With DFT-r2SCAN, we obtain for Ti<sub>3</sub>C<sub>2</sub>N (I4/mmm) an out-of-plane (c-axis) ρλ product of 11.75 10⁻¹⁶ Ω m².
With PET-OMat-S (machine-learned potential), we obtain for Nb<sub>2</sub>Cr<sub>3</sub>Mo (R-3m) (-1% biaxial strain in the (0001) plane) (remark: without LO-TO splitting) a highest-frequency Γ mode without LO–TO splitting of 381 cm^-1.
With DFT-PBEsol, we obtain for half-Heusler MgCuSn a bulk modulus B<sub>0</sub> of 73 GPa.
Calculations on CsRbBr2 (P-6m2) (3 + 3 superlattice) with DFT-PBEsol yield a mean electronic dielectric constant ε<sub>∞</sub> of 2.648, a long-wavelength refractive index n<sub>∞</sub> averaged over polarisation directions of 1.627 and a birefringence Δn (n<sub>e</sub> − n<sub>o</sub>) of 0.040.